First-principles data

With hybrid DFT (HSE06), we obtain for defect chalcopyrite Hg2SnSe4 (space group I-4) an E_form of -0.4 eV per atom.

With DFT (r2SCAN), we obtain for CaBi2S4 (space group R-3m) an E_form of -1.0 eV per atom.

Calculations on MgVH4 (space group P4/mmm) with DFT (r2SCAN) yield an E_form of -0.2 eV per atom.

With r²SCAN+rVV10, we obtain for Mn2PoTe (space group P-6m2) an E_form of -0.4 eV per atom.